Computed values

the reaction cyclo[CCH(O)CH2CH2CCHCH2CH]* → cyclo[CCH(O)CH2CH2CCHCHCH]* + H* on Rh(111)
functional: rev-vdW-DF2
d_TS(C-H), breaking bond: 1.22 Å
magnitude of the TS imaginary frequency with the slab atoms held fixed: 420 cm^-1
net Bader charge of the adsorbate at the transition state: -0.70 e
ΔE_ZPE‡ for the forward reaction: -0.11 eV

elementary step CCCH2O* + O* → CCCHO* + OH* on Cu(111)
functional: rev-vdW-DF2
d_TS(C-H), breaking bond: 1.33 Å
H···O distance in the TS geometry (bond making): 1.32 Å
magnitude of the TS imaginary frequency with the slab atoms held fixed: 1341 cm^-1
net Bader charge of the adsorbate at the transition state: -1.79 e
ΔE_ZPE‡ for the forward reaction: -0.14 eV

reaction Mo((CH3)3CN)2* + O* → Mo(CH3C(CH2)(CH3)N)((CH3)3CN)* + OH* on Mo(110)
functional: rev-vdW-DF2
d_TS(C-H), breaking bond: 1.63 Å
H···O distance in the TS geometry (bond making): 1.10 Å
magnitude of the TS imaginary frequency with the slab atoms held fixed: 494 cm^-1
net Bader charge of the adsorbate at the transition state: -2.60 e
ΔE_ZPE‡ for the forward reaction: -0.14 eV

H-loss step CH3NC* → CH2NC* + H* on the ScSi(010) slab (Sc/Si-terminated, bulk cell edges c < a < b)
functional: rev-vdW-DF2
d_TS(C-H), breaking bond: 2.09 Å
magnitude of the TS imaginary frequency with the slab atoms held fixed: 493 cm^-1
net Bader charge of the adsorbate at the transition state: -2.38 e
ΔE_ZPE‡ for the forward reaction: -0.18 eV

elementary step CH3CHC(O)CHC* + O* → CH2CHC(O)CHC* + OH* on Ru(0001)
functional: rev-vdW-DF2
d_TS(C-H), breaking bond: 1.38 Å
H···O distance in the TS geometry (bond making): 1.21 Å
magnitude of the TS imaginary frequency with the slab atoms held fixed: 1319 cm^-1
net Bader charge of the adsorbate at the transition state: -1.54 e
ΔE_ZPE‡ for the forward reaction: -0.12 eV

*CH3CHCH → *CH3CCH + *H on the Al/Sc-terminated Al3Sc(111) facet
functional: rev-vdW-DF2
d_TS(C-H), breaking bond: 1.42 Å
magnitude of the TS imaginary frequency with the slab atoms held fixed: 755 cm^-1
net Bader charge of the adsorbate at the transition state: -1.89 e
ΔE_ZPE‡ for the forward reaction: -0.14 eV

Cp(ads) → cyclo[CCHCHCHCH](ads) + H(ads) on the Si-terminated (111) surface of CoSi2
functional: rev-vdW-DF2
d_TS(C-H), breaking bond: 1.58 Å
magnitude of the TS imaginary frequency with the slab atoms held fixed: 754 cm^-1
net Bader charge of the adsorbate at the transition state: -0.84 e
ΔE_ZPE‡ for the forward reaction: -0.15 eV

the reaction CH3C(CH2)CH2* → CH3C(CH)CH2* + H* on Si-terminated Mo3Si(110)
functional: rev-vdW-DF2
d_TS(C-H), breaking bond: 1.46 Å
magnitude of the TS imaginary frequency with the slab atoms held fixed: 861 cm^-1
net Bader charge of the adsorbate at the transition state: -1.56 e
ΔE_ZPE‡ for the forward reaction: -0.18 eV

reaction Ni(tmeda)* → Ni(CH3N(CH3)CH2CHN(CH3)CH3)* + H* on Si-terminated NiSi2(111), tmeda: tetramethylethylenediamine
functional: rev-vdW-DF2
d_TS(C-H), breaking bond: 2.09 Å
magnitude of the TS imaginary frequency with the slab atoms held fixed: 156 cm^-1
net Bader charge of the adsorbate at the transition state: -0.24 e
ΔE_ZPE‡ for the forward reaction: -0.22 eV

the reaction tmeda* → CH3N(CH2)CH2CH2N(CH3)CH3* + H* on Al/Co-terminated CoAl(110), tmeda: tetramethylethylenediamine
functional: rev-vdW-DF2
d_TS(C-H), breaking bond: 1.46 Å
magnitude of the TS imaginary frequency with the slab atoms held fixed: 925 cm^-1
net Bader charge of the adsorbate at the transition state: -0.46 e
ΔE_ZPE‡ for the forward reaction: -0.15 eV

*CH3CHNCH3 → *CH3CNCH3 + *H on the Ni/Si-terminated NiSi(111) facet
functional: rev-vdW-DF2
d_TS(C-H), breaking bond: 1.49 Å
magnitude of the TS imaginary frequency with the slab atoms held fixed: 721 cm^-1
net Bader charge of the adsorbate at the transition state: -1.37 e
ΔE_ZPE‡ for the forward reaction: -0.16 eV

loss of one H atom from adsorbed CH3CH(CH)NC(CH3)NCH(CH2)CH3 to the Co(0001) surface, leaving CH3CH(CH)NC(CH3)NCH(CH)CH3* and H*
functional: rev-vdW-DF2
d_TS(C-H), breaking bond: 1.68 Å
magnitude of the TS imaginary frequency with the slab atoms held fixed: 836 cm^-1
net Bader charge of the adsorbate at the transition state: -1.23 e
ΔE_ZPE‡ for the forward reaction: -0.14 eV

reaction Ir(Me-amd)* → Ir(CH3NC(CH3)NCH2)* + H* on Al/Ir-terminated IrAl(110), Me-amd: N,N'-dimethylacetamidinate
functional: rev-vdW-DF2
d_TS(C-H), breaking bond: 1.70 Å
magnitude of the TS imaginary frequency with the slab atoms held fixed: 422 cm^-1
net Bader charge of the adsorbate at the transition state: -0.81 e
ΔE_ZPE‡ for the forward reaction: -0.15 eV

loss of one H atom from adsorbed CH3CH2I to the Ni(111) surface, leaving CH2CH2I* and H*
functional: rev-vdW-DF2
remark: further bonds break past the saddle
d_TS(C-H), breaking bond: 1.56 Å
magnitude of the TS imaginary frequency with the slab atoms held fixed: 933 cm^-1
net Bader charge of the adsorbate at the transition state: -0.06 e
ΔE_ZPE‡ for the forward reaction: -0.19 eV

CH2CCH2* → CH2CCH* + H* on the Mo/N-terminated β-Mo2N(001) surface
functional: rev-vdW-DF2
d_TS(C-H), breaking bond: 1.73 Å
magnitude of the TS imaginary frequency with the slab atoms held fixed: 656 cm^-1
net Bader charge of the adsorbate at the transition state: -1.16 e
ΔE_ZPE‡ for the forward reaction: -0.12 eV

surface reaction cyclo[C(CH3)CH2CH2CH2CH](ads) → cyclo[C(CH3)CH2CH2CHCH](ads) + H(ads) on PtSi(011) (Si termination, b < a < c setting)
functional: rev-vdW-DF2
remark: the saddle is mainly another motion than the bond's breaking
d_TS(C-H), breaking bond: 1.12 Å
magnitude of the TS imaginary frequency with the slab atoms held fixed: 50 cm^-1
net Bader charge of the adsorbate at the transition state: -0.01 e
ΔE_ZPE‡ for the forward reaction: -0.06 eV

the reaction CH2* + O* → CH* + OH* on Ir(111)
functional: rev-vdW-DF2
d_TS(C-H), breaking bond: 1.25 Å
H···O distance in the TS geometry (bond making): 1.43 Å
magnitude of the TS imaginary frequency with the slab atoms held fixed: 1057 cm^-1
net Bader charge of the adsorbate at the transition state: -0.79 e
ΔE_ZPE‡ for the forward reaction: -0.15 eV

CH3CH* → CH3C* + H* on the Mo/Si-terminated (110) surface of tetragonal MoSi2
functional: rev-vdW-DF2
d_TS(C-H), breaking bond: 1.56 Å
magnitude of the TS imaginary frequency with the slab atoms held fixed: 805 cm^-1
net Bader charge of the adsorbate at the transition state: -1.52 e
ΔE_ZPE‡ for the forward reaction: -0.10 eV

reaction cyclo[CH2CH2CHCHCH]* → CpH* + H* on Al-terminated γ-TiAl(110)
functional: rev-vdW-DF2
d_TS(C-H), breaking bond: 1.54 Å
magnitude of the TS imaginary frequency with the slab atoms held fixed: 1111 cm^-1
net Bader charge of the adsorbate at the transition state: -0.98 e
ΔE_ZPE‡ for the forward reaction: -0.19 eV

the reaction Ni(iPr-amd)2* → Ni(CH3CH(CH3)NC(CH3)NC(CH3)CH3)(iPr-amd)* + H* on Al/Ni-terminated NiAl(110) precovered with 0.6 iPr-amd per nm², 1.64 nm² cell, iPr-amd: N,N'-diisopropylacetamidinate
functional: rev-vdW-DF2
d_TS(C-H), breaking bond: 1.83 Å
magnitude of the TS imaginary frequency with the slab atoms held fixed: 460 cm^-1
net Bader charge of the adsorbate at the transition state: -0.06 e
ΔE_ZPE‡ for the forward reaction: -0.20 eV

the reaction Ru(acac)3* → Ru(CH3C(O)CC(CH3)O)(acac)2* + H* on Al-terminated RuAl(100) precovered with 1.2 acac per nm², 1.61 nm² cell, acac: acetylacetonate
functional: rev-vdW-DF2
remark: the barrier may be too high, as the path starts above the reactants' lowest state
d_TS(C-H), breaking bond: 1.45 Å
magnitude of the TS imaginary frequency with the slab atoms held fixed: 1171 cm^-1
net Bader charge of the adsorbate at the transition state: -3.19 e
ΔE_ZPE‡ for the forward reaction: -0.16 eV